{"compound": "O vacancy near the interface of HfO2/SiO2 on the (001) surface of Si", "system": "0.3 Å into the Si from interface 1, the upper (001) face of Si against SiO2, total charge 0, reaction: Si-Si + NH3 → Si-NH2 + H-Si", "method": "HISS", "remark": "one path at one site in one model; not checked against measurements", "EIS − E(site⁰) − E(NH3, gas) [eV]": -1.80, "apparent reaction barrier measured from the isolated neutral site and gaseous NH3 [eV]": 2.29, "final-state energy relative to the isolated neutral site and gas-phase NH3 [eV]": 0.77}
{"compound": "regular indium-oxygen bond near the interface of amorphous Al2O3 on amorphous InGaZnO4", "system": "3.3 Å into the amorphous InGaZnO4 from interface 2, total charge 0, reaction: In-O + NH3 → In-NH2 + H-O", "method": "r2SCAN+rVV10", "remark": "one path at one site in one model; not checked against measurements", "EIS − E(site⁰) − E(NH3, gas) [eV]": -0.20, "apparent reaction barrier measured from the isolated neutral site and gaseous NH3 [eV]": 0.77, "final-state energy relative to the isolated neutral site and gas-phase NH3 [eV]": 0.28}
{"compound": "a regular Hf-O bond near the interface of monoclinic HfO2(001) on amorphous SiO2", "system": "0.3 Å into the monoclinic HfO2 from interface 1, total charge 0, reaction: Hf-O + NH3 → Hf-NH2 + H-O", "method": "DFT (r2SCAN)", "remark": "one path at one site in one model; not checked against measurements", "EIS − E(site⁰) − E(NH3, gas) [eV]": -1.00, "apparent reaction barrier measured from the isolated neutral site and gaseous NH3 [eV]": 1.23, "final-state energy relative to the isolated neutral site and gas-phase NH3 [eV]": 0.47}
{"compound": "regular gallium-oxygen bond near the interface of amorphous Al2O3 on amorphous In3GaZn2O8", "system": "0.4 Å into the amorphous Al2O3 from interface 1, total charge 0, reaction: Ga-O + NH3 → Ga-NH2 + H-O", "method": "RPBE", "remark": "one path at one site in one model; not checked against measurements", "EIS − E(site⁰) − E(NH3, gas) [eV]": 1.32}
{"compound": "oxygen monovacancy in the near-interface region of HfO2/SiO2 on (001) Si0.75Ge0.25 under Si-matched in-plane strain", "system": "0.3 Å into the Si0.75Ge0.25 from interface 1, the upper (001) face of Si0.75Ge0.25 against SiO2, total charge 0, reaction: Si-Si + NH3 → Si-NH2 + H-Si", "method": "hybrid DFT (HSE06)", "remark": "one path at one site in one model; not checked against measurements", "EIS − E(site⁰) − E(NH3, gas) [eV]": -1.68, "apparent reaction barrier measured from the isolated neutral site and gaseous NH3 [eV]": 2.14, "final-state energy relative to the isolated neutral site and gas-phase NH3 [eV]": 0.78}
{"compound": "regular zinc-oxygen bond near the interface of amorphous SiO2 on amorphous InGaZnO4", "system": "0.6 Å into the amorphous SiO2 from interface 1, total charge 0, reaction: among the atoms of Zn-O + NH3, a step that breaks In-O, In-O, Zn-O, Zn-O, Zn-O, Si-N and N-H and forms In-O, Zn-N, Zn-O, Zn-N and O-H", "method": "DFT (r2SCAN)", "remark": "one path at one site in one model; may include a change elsewhere in the stack; not checked against measurements", "EIS − E(site⁰) − E(NH3, gas) [eV]": -0.69, "final-state energy relative to the isolated neutral site and gas-phase NH3 [eV]": 1.66}
{"compound": "regular Ge–Ge bond near the Ge(001)/GeO2 interface", "system": "1.1 Å into the Ge from interface 1, total charge 0, reaction: among the atoms of Ge-Ge + NH3, a step that breaks Ge-Ge, Ge-Ge, Ge-N and N-H and forms Ge-H, Ge-N and Ge-H", "method": "HISS", "remark": "one path at one site in one model; not checked against measurements", "EIS − E(site⁰) − E(NH3, gas) [eV]": 0.09, "final-state energy relative to the isolated neutral site and gas-phase NH3 [eV]": 2.89}